DFT results

Sr4Pt2Cu [R-3m] / DFT-r2SCAN / interband ε2 (0.5 eV): 41 / interband ε2 (0.75 eV): 36 / interband ε2 (1 eV): 28 / interband ε2 (1.25 eV): 20 / interband ε2 (1.5 eV): 14 / interband ε2 (2 eV): 12
Y4Pd2Ag [R-3m] / DFT-r2SCAN / interband ε2 (3 eV): 4.5 / interband ε2 (5 eV): 5.1
La2Au15Sn2 [R-3m] / DFT-r2SCAN / interband ε2 (3 eV): 11 / interband ε2 (5 eV): 5.9
Ag5ZnSb [P4/mmm] / DFT-r2SCAN / interband ε2 (0.5 eV): 81 / interband ε2 (0.75 eV): 48 / interband ε2 (1 eV): 37 / interband ε2 (1.25 eV): 28 / interband ε2 (1.5 eV): 17 / interband ε2 (2 eV): 8.6
Cr2B3 [Cmcm] / DFT-r2SCAN / interband ε2 (3 eV): 13 / interband ε2 (5 eV): 11
V6NiPt [Pm-3] / DFT-r2SCAN / interband ε2 (3 eV): 18 / interband ε2 (5 eV): 8.7
Y2Rh5InB2 [P4/mbm] / DFT-r2SCAN / interband ε2 (3 eV): 13 / interband ε2 (5 eV): 12
MgAg6Al2 [P4_2/mnm] / DFT-r2SCAN / interband ε2 (3 eV): 9.1 / interband ε2 (5 eV): 3.2
La2PtAu [Pmc2_1] / DFT-r2SCAN / interband ε2 (3 eV): 11 / interband ε2 (5 eV): 7.5
EuPd2P2 [I4/mmm] / DFT-r2SCAN / interband ε2 (3 eV): 8.1 / interband ε2 (5 eV): 7.4
FeAgGa [P4/nmm] / DFT-r2SCAN / interband ε2 (0.5 eV): 39 / interband ε2 (0.75 eV): 29 / interband ε2 (1 eV): 19 / interband ε2 (1.25 eV): 15 / interband ε2 (1.5 eV): 13 / interband ε2 (2 eV): 16
La3Pd4Sn4 [Immm] / DFT-r2SCAN / interband ε2 (0.5 eV): 74 / interband ε2 (0.75 eV): 36 / interband ε2 (1 eV): 31 / interband ε2 (1.25 eV): 25 / interband ε2 (1.5 eV): 22 / interband ε2 (2 eV): 17